Calculated properties

Q: What does optB86b-vdW on r2SCAN geometries give for W migration by the interstitial mechanism in Ti3SiC2 (P63/mmc) (remark: not checked against measurements)?
A: The migration barrier (within the (001) plane) is 0.56 eV and the solution energy at the highest saddle (against bulk W) is 3.39 eV.

Task: estimate the PBEsol on r2SCAN geometries result for Al migration by the vacancy mechanism in IrO2 (P42/mnm) (on Ir's site, paired with a vacancy of Ir) (remark: not checked against measurements; activation energies built on it missed their lab check).
Answer: migration barrier (along [001]) 4.67 eV and upper bound on the migration barrier (in all three dimensions) 4.80 eV

Q: What does r²SCAN give for interstitial nitrogen diffusion in MnP-type nickel monosilicide (path: the lowest for long-range travel along one line) (remark: not checked against measurements)?
A: The migration barrier is 0.90 eV.

Task: estimate the r²SCAN result for Ca vacancy in CaSi (Cmcm) (remark: this method missed its lab check on diffusion in compounds; uses lower magnetic states in which it wasn't relaxed).
Answer: migration barrier (along a) 1.28 eV, activation energy of diffusion, formation plus migration (along a, stoichiometric crystal at 300 °C) 2.68 eV, migration barrier (along b) 1.28 eV, activation energy of diffusion, formation plus migration (along b, stoichiometric crystal at 300 °C) 2.68 eV, migration barrier (along c) 1.24 eV and activation energy of diffusion, formation plus migration (along c, stoichiometric crystal at 300 °C) 2.65 eV

Task: estimate the r²SCAN result for interstitial oxygen diffusion in tungsten (Im-3m, no. 229) (path: the lowest for long-range travel).
Answer: migration barrier 0.16 eV

Task: estimate the RPBE result for diffusion of the interstitial O in bulk CsCl-type IrAl (remark: not checked against measurements).
Answer: migration barrier 0.25 eV

Q: What does PBEsol give for P migration by the interstitial mechanism in wurtzite BeO (P63mc) (path: the lowest for long-range travel, charge -1) (remark: not checked against measurements)?
A: The migration barrier is 0.98 eV.

Q: What does r²SCAN give for a lithium vacancy in lithium aluminide (Fd-3m, no. 227) (remark: this method missed its lab check on diffusion in compounds)?
A: The migration barrier is 0.12 eV.